Computed values

[ωB97M-V//ωB97X-D3(BJ)] the gas-phase ligand exchange Hf(N(CH3)2)4 + AlCl3 → Hf(N(CH3)2)3Cl + Al(N(CH3)2)Cl2 (remark: not checked against measurements): Δ_rH(298 K) = -65.6 kJ mol⁻¹, reaction Gibbs energy Δ_rG at 100 °C and 1 bar = -65.0 kJ mol⁻¹, reaction Gibbs energy Δ_rG at 200 °C and 1 bar = -65.3 kJ mol⁻¹, reaction Gibbs energy Δ_rG at 300 °C and 1 bar = -65.7 kJ mol⁻¹, reaction Gibbs energy Δ_rG at 400 °C and 1 bar = -66.1 kJ mol⁻¹